Task: estimate the DD-PBE0 result for a substitutional nitrogen impurity (N_O) in an amorphous oxide of In and Ga in the atomic ratio 1:1 (at an O site with original bond lengths of 1.84 and 1.85 Å (Ga–O) and 2.18 Å (In–O)) (remark: a learned potential made the glass; not checked against measurements, and a related check on crystals missed; a single hole may be bound too weakly; one site in one model).
Answer: defect correlation energy U_eff 0.55 eV